RPA@r²SCAN predicts that H4 Mg2 Pd1 (I4/mmm, No. 139) has a ΔH_f of -0.22 eV/atom.
PBEsol predicts that C2 N2 Pb1 S2 (C2/c, No. 15) has a ΔH_f of 0.12 eV/atom. In experiments on it, the formation enthalpy is 115.06 kJ/mol.